Calculated properties

LaNi4Ag [F-43m] (on the lattice of LaPt4Ag) was studied in DFT-HSE06, where its total magnetic moment per atom equals 0.35 μ_B/atom.

Within DFT (LDA), cubic Mn3Si (trimanganese silicide) [Pm-3n] is found to have a total magnetic moment per atom of 0.33 μ_B/atom.

Within DFT-PBEsol, trigonal BaIrSnO6 [P312] is found to have a total magnetic moment per atom of 0.30 μ_B/atom.

orthorhombic W5Co [Cmmm] (uniaxial strain ∥ [100]: -2.25%) was studied in BEEF-vdW, where its total magnetic moment per atom equals 0.27 μ_B/atom.

Within DFT-PBEsol, tetragonal ScMn2Zn4 [I4/mmm] (remark: not the ground state) is found to have a total magnetic moment per atom of 0.74 μ_B/atom.

Within DFT (LDA), cubic Co4CuIn [F-43m] (parallel spin alignment) is found to have a total magnetic moment per atom of 1.00 μ_B/atom.

Bi3RuSc2O9 [P-3m1] (on the lattice of Bi3RuFe2O9) was studied in DFT-r2SCAN, where its total magnetic moment per atom equals 0.08 μ_B/atom.

tetragonal FePd4Ni4 [I4/mmm] (+3% biaxial (110) strain at constant perpendicular cell length) was studied in DFT-r2SCAN, where its total magnetic moment per atom equals 0.86 μ_B/atom.

Eu2AgAuAs2 [P-6m2] (+3% uniaxial strain along [1-100]) was studied in DFT-HSE06, where its total magnetic moment per atom equals 2.33 μ_B/atom.

Within rVV10, BaCaRuAlO6 [F-43m] (remark: not the ground state) is found to have a total magnetic moment per atom of 0.30 μ_B/atom.

Within MS-B86bl, tetragonal Cu2CrGeSe4 [I-42m] is found to have a total magnetic moment per atom of 0.50 μ_B/atom.

tetragonal CeCoSb2 [P4/nmm] (two-up, two-down spin sequence) was studied in DFT (LDA), where its total magnetic moment per atom equals 0.00 μ_B/atom.

Within GAM, orthorhombic CrFe3PtNi [Pmm2] (at a pressure of 2.5 GPa) (remark: doubtful) is found to have a total magnetic moment per atom of 1.03 μ_B/atom.

molysite (ferric chloride) [R-3] was studied in rev-vdW-DF2 (remark: not the ground state), where its total magnetic moment per atom equals 1.25 μ_B/atom.

Within TASK, trigonal V4S5Se2Te [P3m1] is found to have a total magnetic moment per atom of 0.34 μ_B/atom.

cubic EuPd3B [Pm-3m] was studied in DFT-r2SCAN, where its total magnetic moment per atom equals 1.36 μ_B/atom.

Within DFT-HSE06, tetragonal EuLiTeF [P4/nmm] is found to have a total magnetic moment per atom of 1.75 μ_B/atom.

CeZnIn [P63/mmc] was studied in DFT-PBEsol (remark: doubtful), where its total magnetic moment per atom equals 0.26 μ_B/atom.

Within DFT-r2SCAN, tetragonal URuGa5 [P4/mmm] ([110]–[001] shear strain: +3.6%) (remark: not the ground state) is found to have a total magnetic moment per atom of 0.32 μ_B/atom.

tetragonal Mn2GeSe4 [I-42m] was studied in HLE16, where its total magnetic moment per atom equals 0.00 μ_B/atom.

Experiment gives MnAu2Al (L21, Fm-3m) a saturation moment per atom of 1.05 μB (spontaneous magnetisation at 4.2 or 5 K). Within DFT-HSE06, orthorhombic MnAu2Al [Pmmm] is found to have a total magnetic moment per atom of 0.00 μ_B/atom.

Within DD-RSH-CAM, CsMnBr3 [Pm-3m] is found to have a total magnetic moment per atom of 0.00 μ_B/atom.

cubic Hf2Mn6B [Fm-3m] was studied in vdW-DF2, where its total magnetic moment per atom equals 1.20 μ_B/atom.

Within LDA (VWN), hexagonal EuGe3 [P6_3/mmc] is found to have a total magnetic moment per atom of 1.69 μ_B/atom.